DFT results

Calculations on a polar o-phase (Pca21) HfO₂ (011) film with 12 layers of metal ions and vacuum on both sides (polar along c, added OH⁻/H⁺ ion pairs at 1 per 37 Å² cell, anion on the positive face and cation on the negative) with r2SCAN+rVV10 (remark: not checked against measurements) yield a mean cation Bader charge Q_B in cation layer 7 from the positively polarised surface of 2.66 e, a mean cation Bader charge Q_B in cation layer 8 from the positively polarised surface of 2.66 e, a mean cation Bader charge Q_B in cation layer 9 from the positively polarised surface of 2.66 e, a mean cation Bader charge Q_B in cation layer 10 from the positively polarised surface of 2.66 e, a mean cation Bader charge Q_B in cation layer 11 from the positively polarised surface of 2.67 e and a mean cation Bader charge Q_B in cation layer 12 from the positively polarised surface of 2.61 e. Calculations on a polar o-phase (Pca21) ZrO₂ (101) film with 8 layers of metal ions and vacuum on both sides (polar c axis, 1×2 supercell, 1 OH⁻ adsorbed on the positive surface and as many H⁺ on the negative surface per 74 Å² cell) with r2SCAN+rVV10 (remark: not checked against measurements) yield a mean cation Bader charge Q_B in cation layer 7 from the positively polarised surface of 2.67 e and a mean cation Bader charge Q_B in cation layer 8 from the positively polarised surface of 2.61 e. Calculations on a freestanding Hf₀.₅Zr₀.₅O₂ membrane with (011) faces and 16 cation layers, derived from the monoclinic P21/c polymorph (Hf and Zr ordered on alternating planes, unpassivated) with r2SCAN+rVV10 (remark: not checked against measurements) yield an average Bader charge on the cations of cation plane 7, counting from the surface of higher vacuum energy of 2.66 e, an average Bader charge on the cations of cation plane 8, counting from the surface of higher vacuum energy of 2.66 e, an average Bader charge on the cations of cation plane 9, counting from the surface of higher vacuum energy of 2.66 e, an average Bader charge on the cations of cation plane 10, counting from the surface of higher vacuum energy of 2.66 e, an average Bader charge on the cations of cation plane 11, counting from the surface of higher vacuum energy of 2.66 e and an average Bader charge on the cations of cation plane 12, counting from the surface of higher vacuum energy of 2.66 e.